Computed values

[r2SCAN-D4/SMD//B3LYP-D4] Ge(OH)3-F + H3O⁺(aq) (acid hydrolysis, Ge–F cleavage), 3 further explicit waters, etchant at 1 mol/L, associative path (remark: this method missed its lab check; probably too high, as the hydronium must stay beside the bond): maximum Gibbs energy rise from the reactants or any minimum to a later transition state at 25 °C = 56.2 kJ/mol, log10(k_Eyring/s⁻¹) per bond at 25 °C with 1 mol/L etchant = 2.9
[r2SCAN + one-dimensional multiphonon theory with HSE06 coupling] 4H-SiC [P63mc], Ti on Si's site next to a vacancy of C, on the hexagonal site of C and the quasi-cubic site of Si, net spin 1 μB at charge +1 and 0 μB at charge 0 (remark: the spin is unsure; a lower electronic state was found; from an extrapolated curve; other routes probably dominate; such values missed their lab check badly, and real capture can be far faster): electron trapping cross-section at room temperature, direct multiphonon mechanism, trap charge +1 before capture = 1.1e-19 cm²